Task: estimate the r²SCAN on r²SCAN+rVV10 geometries result for a surface O atom (bonded to Si, and to Si of the adsorbate; level with the adsorbate-free surface's top heavy atom) beside the adsorbed product of the step O-SiH(NMe2)2* + O3 → O-SiH(NMe2)(NMeCH2-OOOH)* (earlier: SiH(NMe2)3 binds at O-H and loses NMe2 as HNMe2) on α-cristobalite SiO₂(101) surface with 4.9 single silanol groups per nm² (surface coverage 0.61 nm⁻²) (remark: the product may have lower forms).
Answer: Bader charge on O in the ground state -1.63 e and Bader atomic charge q(O) in the core-hole final state, hole charge counted -0.91 e

Q: What does r²SCAN on r²SCAN+rVV10 geometries give for an O atom (bonded to Si of the surface) of reacted O2 (split into O (on N) and O (on Si)) on a-Si₂N₂O with 1.7 NH₂/nm², 3.4 OH/nm² and 3.4 NH/nm² (surface coverage 0.85 nm⁻²) (remark: one small patch, and a learned potential made the glass; the surface is metastable, as it has a lower form; other products may be lower; less sure, as electrons probably drifted into a level that the hole pulls down)?
A: The Bader atomic charge q(O) in the core-hole final state, hole charge counted is -0.71 e and the adsorbate's uptake of Bader electrons in response to core ionisation (overstates the charge transfer) is 0.63.

Q: What does r²SCAN on r²SCAN+rVV10 geometries give for a surface O atom (bonded to 5 La; 3.3 Å below the adsorbate-free surface's top heavy atom) beside reacted XeF2 (split into Xe (with no bond to the surface) and 2 × F (on La)) on hydroxylated h-La₂O₃(0001) with 10.0 OH nm⁻² (surface coverage 0.83 nm⁻²) (remark: one of several forms of this termination; the surface is metastable, as it has a lower form; other products may be lower)?
A: The Bader charge on O in the ground state is -1.41 e.

Task: estimate the r²SCAN on r²SCAN+rVV10 geometries result for an O atom (bonded to S, and to Ru of the surface) of intact adsorbed SOCl2 on Ru(0001) with a quarter monolayer of atomic oxygen adsorbed at hcp hollows in a (2×2) arrangement (surface coverage 0.99 nm⁻²) (remark: at best metastable, as a reacted form is lower).
Answer: Bader charge on O in the ground state -1.21 e, Bader atomic charge q(O) in the core-hole final state, hole charge counted -0.77 e and adsorbate's uptake of Bader electrons in response to core ionisation (overstates the charge transfer) 0.72

Task: estimate the r²SCAN on r²SCAN+rVV10 geometries result for a surface O atom (bonded to 3 Mg, and to Mg of the adsorbate; level with the adsorbate-free surface's top heavy atom) beside the adsorbed product of the step O-Mg(C5H5)* + O3 → O-Mg(C5H5O3)* (earlier: MgCp2 binds at O-H and loses Cp as CpH) on hydroxyl-covered MgO(111) bearing 13.1 bridge-bonded OH per nm² (surface coverage 1.09 nm⁻²) (remark: the product may have lower forms).
Answer: Bader charge on O in the ground state -1.62 e and Bader atomic charge q(O) in the core-hole final state, hole charge counted -0.89 e

Task: estimate the DFT (r2SCAN) result for Mg incorporated on the Ga sublattice next to Al incorporated on the Ga sublattice (Mg_Ga–Al_Ga) in β-Ga₂O₃ in C2/m, no. 12 (Ga site (6 × O, 1.94–2.08 Å), q = -1).
Answer: Bader partial charge q on one oxygen atom lying 1.2 Å from the defect center -1.46 e, Bader partial charge q on one oxygen atom lying 1.4 Å from the defect center -1.42 e, Bader partial charge q on one oxygen atom lying 2.4 Å from the defect center -1.39 e, ⟨q_Bader⟩ over 2 O atoms at 2.5 Å from the defect centre -1.36 e, Bader partial charge q on one oxygen atom lying 2.6 Å from the defect center -1.35 e and Bader partial charge q on one gallium atom lying 2.7 Å from the defect center 1.99 e

Q: What does r²SCAN on r²SCAN+rVV10 geometries give for a surface O atom (bonded to H and 2 Zr; 0.1 Å above the adsorbate-free surface's top heavy atom) beside reacted H2Se (split into HSe (on Zr) and H (on O)) on pristine monoclinic ZrO₂(1̄11) (surface coverage 0.75 nm⁻²) (remark: other products may be lower)?
A: The Bader charge on O in the ground state is -1.32 e and the Bader atomic charge q(O) in the core-hole final state, hole charge counted is -0.82 e.

Task: estimate the DFT (r2SCAN) result for Y incorporated on the Ge sublattice next to Al incorporated on the Ge sublattice (Y_Ge–Al_Ge) in alpha-quartz GeO₂ (in the q = 0 charge state).
Answer: Bader partial charge q on one oxygen atom lying 4.0 Å from the defect center -1.30 e and Bader partial charge q on one oxygen atom lying 4.5 Å from the defect center -1.26 e